Simulation summary

rev-vdW-DF2 predicts that the SiHI3/Cu(111) adsorption system (remark: some starts fell apart, so it may be short-lived) has a shortest interfacial I–Cu bond, adsorbate I to surface Cu of 2.83 Å, a maximum I-Si bond length within the adsorbate of 2.53 Å and a d_Si–H of the adsorbed species of 1.50 Å.